Compound & Symmetry & System & Method & Remark & Formation energy E$_{f}$ [eV] \\
\hline
orthorhombic ordered ZnS$_{0.125}$Se$_{0.125}$Te$_{0.75}$ & No. 25 & neutral Te self-interstitial, 32-atom supercell, elemental reference states & GGA-PBEsol & - & 1.93 \\
Hf3Te & P1 & neutral Hf-on-Te antisite, 32-atom cell, Hf-rich & HSE & doubtful: it includes the strain energy of another functional's geometry & 0.86 \\
In5Ga3As3Sb5 & Cm & neutral In vacancy (site 4 of 5), 32-atom cell, from the pure elements & r2SCAN+rVV10 & doubtful & 2.29 \\
orthorhombic Ga$_{3}$P$_{2}$As & No. 31 & neutral P self-interstitial, 24-atom supercell, elemental reference states & GGA-PBEsol & - & 3.10 \\
hexagonal Na$_{3}$Ca$_{3}$AlSb$_{4}$ & No. 186 & neutral vacant Na site, 44-atom supercell, elemental reference states & SOGGA & doubtful & 1.30 \\
Sn5Ge2Si3 & Imm2 & neutral Ge vacancy (site 2 of 2), 30-atom cell, from the pure elements & r2SCAN+D3(BJ)-ATM & doubtful: it includes the strain energy of another functional's geometry & 2.05 \\
monoclinic La$_{6}$SiP$_{2}$S$_{3}$ & No. 12 & neutral Si self-interstitial, 36-atom supercell, elemental reference states & vdW-DF3-opt2 & doubtful: it includes the strain energy of another functional's geometry & 1.22 \\
Sc3Cu4Si2 & P-62m & neutral Si vacancy, 27-atom cell, from the pure elements & r²SCAN & - & 2.42 \\
tetragonal SrCuAs & No. 109 & neutral antisite Cu on the As sublattice, 54-atom supercell, elemental reference states & HSE & doubtful: it includes the strain energy of another functional's geometry & 3.30 \\
monoclinic NaLa$_{2}$IrO$_{6}$ & No. 14 & neutral vacant O site (site 3 of 3), 40-atom supercell, elemental reference states & GGA-PBEsol & - & 3.75 \\
rhombohedral BaHfAs$_{2}$ & No. 166 & neutral antisite Hf on the Ba sublattice, 28-atom supercell, elemental reference states & r²SCAN & - & 2.38 \\
rhombohedral LaZrN$_{2}$ & No. 166 & neutral C interstitial, 28-atom supercell, elemental reference states & HSE & doubtful: it includes the strain energy of another functional's geometry & 3.27 \\